Simulation summary

InGaZnO4 (amorphous, quench rate = 270 K/ps), Ga atom (bonded to 4 O; 2.85 Å from the defect) at an O vacancy holding two H (charge +2; as one H on metal and a hydroxyl; the missing O was bonded to 2 Ga and 1 Zn; nearest metals Ga at 1.8 Å, Zn at 1.9 Å, Ga at 2.4 Å, In at 2.8 Å and Zn at 3.6 Å) | r2SCAN meta-GGA (remark: not checked against measurements; a learned potential made the glass; includes a lasting rearrangement of the glass; without the cell's charged background, about 0.2 eV higher per unit of positive charge; with the core hole its sign may differ) | initial-state gallium 1s core-electron binding energy minus its mean value in the film without defects: -0.14 eV | initial-state Ga 1s core-level shift (CLS) from the same atom's binding energy in the pristine structure: 0.18 eV